When MoSiC2 in #156 is calculated with GGA-PBEsol, the density of electronic states g(E) within roughly 0.2 eV on either side of the Fermi level is 0.305 states/eV per atom and the Fermi velocity averaged over the Fermi surface is 3.589 10⁵ m/s.